Calculated properties

We ran r²SCAN on Al on Pt's site in a stack of amorphous HfO2 between Pt(111) electrodes (interface 1, first electrode layer from the oxide, 1 oxygen and 9 platinum neighbours, N = 9.9×10¹³ cm⁻²) (remark: one site in one model; only its sign was checked against measurements) and found that its ΔΦ<sub>e</sub>, positive for increasing effective work function is -0.05 eV.
When an O atom (bonded to 3 In and 1 Zn; 2.47 Å from the defect) at interstitial H (charge -1; as a hydroxyl; nearest metals Zn at 2.4 Å, In at 2.5 Å, Zn at 2.6 Å, In at 2.6 Å and Zn at 2.8 Å) in amorphous In-Zn mixed oxide with a molar In-to-Zn ratio of 1:3 is calculated with r²SCAN (remark: not checked against measurements; a learned potential made the glass; metals trap two of the electrons, and in HSE06 such forms are almost never as stable as charge +1; includes a lasting rearrangement of the glass; without the cell's charged background, about 0.2 eV higher per unit of positive charge; with the core hole its sign may differ), the initial-state oxygen 1s core-electron binding energy minus its mean value in the film without defects is -0.29 eV and the initial-state contribution to the O 1s binding energy shift, referenced to the same atom with no defect present is -0.04 eV.
We ran rev-vdW-DF2 on a parallel bilayer of ZrS2 on H-MoTe2 sliding from AbA BcA to AbA CaB stacking (sites lettered from the bottom, anions in capitals, strained to a common lattice) (remark: not checked against measurements) and found that its lattice constant is 3.585 Å.
We ran PBEsol ΔSCF on r2SCAN+rVV10 geometries on a C atom (in C5H2F6O2; bonded to 3 F and C; one of 2 alike) of reacted hexafluoroacetylacetone (enol) (inserted into a surface Si-Si bond) on Si(100)-(2×1) with one OH and one H coadsorbed on each dimer in a non-alternating arrangement along the row (0.85 nm⁻² coverage) (remark: its lab check passed, but had no case like this; other products may be lower; less sure, as electrons probably drifted into a level that the hole pulls down) and found that its C 1s XPS peak position on a binding-energy scale zeroed at the adsorbate-free surface's vacuum level and calibrated with one measured line is 296.13 eV.
We ran rev-vdW-DF2 on BH2 adsorbed on Cu(111) (remark: this method missed its lab check) and found that its formation energy referenced to gas-phase BH<sub>3</sub> and H<sub>2</sub> is -0.76 eV.
When H<sub>3</sub>O⁺-mediated In–O bond hydrolysis in In(OH)F(H<sub>2</sub>O)–OIn(OH)<sub>2</sub>(H<sub>2</sub>O) (In<sub>2</sub>O<sub>3</sub> cluster model) in aqueous solution (3 extra explicit H2O, [etchant] = 1 M, hydrolysis pathway) is calculated with PBE0-D3(BJ)/SMD//B3LYP-D4 (remark: this method missed its lab check; the metal has fewer neighbors than in many solids, so may react far more easily than its film; the metal may hold too few waters; ωB97M-V's barriers on metals are below measured ones; forms with a further bridge, which can be much lower, were left out), the activation free energy at 25 °C (largest rise from the reactants or any earlier minimum) is 48.1 kJ mol⁻¹ and the log10 of the Eyring rate constant per bond (s⁻¹) at 25 °C and 1 M etchant is 4.4.
We ran r2SCAN-D4/SMD//B3LYP-D4 on the rupture of the Si–O bond of SiH<sub>2</sub>(SiH<sub>3</sub>)-OH, a molecular model of silicon, by HF in aqueous medium (extra explicit waters: 3, etchant: 1 M, mechanism: associative) (remark: this method missed its lab check) and found that its Gibbs free energy of the reactant complex relative to the separated reactants at 25 °C is 15.9 kJ mol⁻¹, its G<sub>rel</sub> of the 1st intermediate (adduct, T = 25 °C, referenced to separated reactants) is 48.0 kJ mol⁻¹, its Gibbs energy ΔG of the 2nd intermediate (addition complex) relative to the infinitely separated reactants at 25 °C is 12.8 kJ mol⁻¹ and its free energy of the product complex with respect to the isolated reactants at 25 °C is 12.1 kJ mol⁻¹.
We ran BEEF-vdW on rev-vdW-DF2 geometries on an ordered monolayer of the phosphonic acid C11H25O4P (R-PO(OH)2 → RPO3H* + H*, R = 11-hydroxyundecyl, H* on a surface anion) on bare α-Al<sub>2</sub>O<sub>3</sub>(0001) slab (remark: not checked against measurements; a small difference, which magnifies errors; at one density or more, protons moved, so the layer isn't quite the equation's product; at one density or more, includes a rearrangement of the surface) and found that its energy change per molecule added on taking the packing density from 2.56 to 3.41 per nm² (negative if energy is released) is -2.1 eV and its energy change per molecule added on taking the packing density from 3.41 to 5.11 per nm² (negative if energy is released) is -2.1 eV.